Simulation summary

orthorhombic ordered Hf₀.₅Ti₀.₅ZrCoSi₂ (C222, no. 21) / DFT (LDA) (remark: doubtful: it includes the strain energy of another functional's geometry) / HfZrCoSi₂–TiZrCoSi₂ mixing energy (I4̄m2 endmembers as reference): 3.871 meV/atom